Calculated properties

compound	space group	functional	result
Al6 Gd5 La1 O18	No. 11	r2SCAN meta-GGA	mass per unit volume 7.27 g cm⁻³; decomposition energy ΔEd (compound minus competing phases) 9 meV atom⁻¹; atomization energy per atom 6.80 eV atom⁻¹
Li4CdGe2Te2Se5	Cc	an optimally tuned hybrid with spin-orbit coupling	theoretical E_gap 2.91 eV
RbMgBi	P4/nmm	G0W0 from r2SCAN (with r2SCAN's spin-orbit coupling added)	theoretical minimum direct band gap (G0W0+SOC) 0.82 eV; theoretical direct QP gap minus fundamental QP gap (G_0W_0, SOC included) 0.07 eV
Mo2 O11 V2	No. 11	r2SCAN meta-GGA	theoretical direct gap Eg^dir 2.03 eV